First-principles data

compound  space group  case  functional  result
Ca₂AlNbO₆  I4/m  -  optPBE-vdW  calculated smallest direct gap 3.388 eV
Mg3Al2O6  R3m  -  r2SCAN+D3(BJ)-ATM  calculated smallest direct gap 4.575 eV
ordered Cd₀.₈Mg₀.₂S₀.₂Te₀.₈  R3m  -  HSE06  calculated smallest direct gap 1.251 eV
ordered LiIn₀.₅Al₀.₅Se₀.₅S₁.₅  P1  under biaxial strain of +1.6% in the (001) plane  M08-HX  calculated smallest direct gap 5.922 eV
In₂GaN₃  P3̄m1  -  PBEsol+D3(BJ)  calculated smallest direct gap 0.576 eV
KLiO  F4̄3m  constrained to the LiAgO lattice  HSE06  calculated smallest direct gap 5.641 eV
ordered Ge₀.₅Si₀.₅C  P6̄m2  ε = +1% along [112̄0], all other strain components zero  HSE06+D3(BJ)  calculated smallest direct gap 2.293 eV; energy relative to the unstrained cell 2.265 meV/atom; uniaxial stress, positive in tension 5.200 GPa
ordered CdS₀.₂₅Se₀.₇₅  Pm  under biaxial strain of -1.6% in the (001) plane  GW (G0W0@HSE06)  calculated smallest direct gap 1.767 eV